Simulation summary

According to MACE-MPA-0 (machine-learned potential), Zr2CoGa3 [P63/mmc] has an arithmetic mean of the Voigt and Reuss shear moduli of 75.65 GPa, an isotropic Young's modulus in the Voigt–Reuss–Hill (VRH) scheme of 194.9 GPa, a C11 of 241.5 GPa, a C12 of 100.1 GPa, a C13 of 106.9 GPa and a C33 of 270.0 GPa.
At the sX-LDA level, ZrPtSSe3 [Cm] shows a theoretical minimum direct band gap of 0.940 eV.
According to r²SCAN, the (110) surface plane of TiVFeCo [F-43m] (4.1 Å thick film) (remark: doubtful) has a total magnetic moment per atom of 0.02 μB/atom.
According to GGA-PBEsol, a neutral Fe vacancy in FeAlSi [I4mm] (27-site supercell) has a density of states within about 0.4 eV of the Fermi energy of 0.398 states/eV per atom, a spin polarisation in the vicinity of the Fermi level of -0.17 %, a total magnetic moment per cell of 6.626 μ_B and a maximum local spin moment of 1.061 μ_B.